First-principles data

The (1 0 0) surface of tetragonal BaCuCrAs2 in I-4m2 (6.1 Å film) was studied in hybrid DFT (HSE06), where its computed band gap E_g equals 0.00 eV.

Au substituting for Ir in IrCoCu2Al6 in P3m1 (1 in 4) was studied in r2SCAN+rVV10, where its substitutional energy equals 1.38 eV.

A Hf_Ta center (14-fold site) in orthorhombic Ta5Al3 in Fmmm (1 in 20) was studied in DFT (r2SCAN), where its D(E) averaged from about 0.4 eV below to about 0.4 eV above E_F equals 0.480 states/eV per atom.

Within Stillinger-Weber (force field), the (10-10) surface of trigonal Zn6Se5Te in P31m (18.1 Å film) is found to have a γ_surf of 0.91 J/m^2.

Within DFT (r2SCAN), a V_Al^{×} center (14-fold site) in tetragonal MnCu3Al4 in P4/mmm (32-atom cell) is found to have a mean outward relaxation of the nearest neighbours around the defect of -0.069 Å and a max. displacement of host atoms of 0.207 Å.

Within MEAM (force field), the (11-20) surface of rhombohedral Mn2FeCo in R3m (3.6 Å film) is found to have a γ_surf of 1.87 J/m^2.

The (0001) surface of trigonal Pt2AgTe3 in P-3m1 (15.5 Å film) was studied in MS-PBEl (remark: doubtful: it includes the strain energy of another functional's geometry), where its γ_surf equals 0.08 J/m^2.

Within DFT (LDA), a S_Ge center in B20 RuGe (1 in 16) (remark: doubtful: a missing or small moment may come from starting with too little spin, or none) is found to have a cell spin magnetic moment of 0.004 μ_B and a highest spin magnetic moment among all atomic sites of 0.000 μ_B.

A Ca_Mo center in gamma-molybdenum monocarbide in P-6m2 (1 in 18) was studied in DFT (r2SCAN), where its unit-cell parameter a equals 2.937 Å, its unit cell dimension c equals 2.827 Å, its ⟨d⟩ from the doped site to its 6 NNs equals 2.357 Å and its relative change in volume per atom equals 2.110 %.

The (1 0 0) surface of orthorhombic Mn3Ga2Al in Cmmm (3.8 Å film) was studied in DFT (PBEsol), where its electron work function equals 4.61 eV.

A neutral Sb-on-S antisite in Sb4Te2S in R-3m (28-atom cell, from the pure elements) was studied in PET-MAD-S 1.6+D3(BJ) (machine-learned potential), where its E_f equals 1.05 eV.

A Vac_O^{×} center (next to 3 Ca and 3 V) in monoclinic Ca2VO3 in C2/m (48-atom cell, from the pure elements) was studied in optB88-vdW (remark: doubtful: it includes the strain energy of another functional's geometry), where its E_f equals 6.41 eV.